| Formula | Symmetry | Functional | Remark | Result |
|---|---|---|---|---|
| CuAlGaO4 | Imma, no. 74 | r2SCAN+D3(BJ)-ATM | - | magnetic moment per atom 0.14 μ_B/atom |
| Ge2Se3 | R-3, no. 148 | r2SCAN | - | density of states N(E) averaged over approximately EF ± 0.2 eV 0.391 states/eV per atom |
| ZnScSe2 | R-3m | r2SCAN | without LO-TO splitting | ω_max(Γ) 278 1/cm |
| Cu2CdSnTeS3 | Cm | WC | doubtful: it includes the strain energy of another functional's geometry | heat of formation -0.35 eV per atom |